First-principles data

Crystal & Case & Theory & Remark & min E$_{seg}$ vs. substitutional solute in bulk IrAl (E$_{seg}$ < 0: segregation favored) [eV] \\
\hline
W substituting for Ir at the Σ3 (111)[1-10] symmetric tilt grain boundary in CsCl-type IrAl & one solute atom per 0.62 nm² & RPBE & not checked against measurements & 0.26 \\